Calculated properties

NbWS₂Se₂ (Cm, monoclinic), free-standing 2D crystal, layer count 1 by PBE+D3(BJ) → heat of formation -0.75 eV atom⁻¹
HfZrO4 (P-4m2), Cu substituting for Zr, 1 in 4 by RPBE → total spin moment per cell 3 μ_B, max. atomic spin moment ms 0.912 μ_B
Hf2NiPtGe2 (P-4m2) by DFT (r2SCAN) → volume per atom 17.9 Å3/atom
Zn₃SiGe₂Cl₁₈, free-standing 2D crystal by DFT-PBE → E_vac − E_VBM 7.65 eV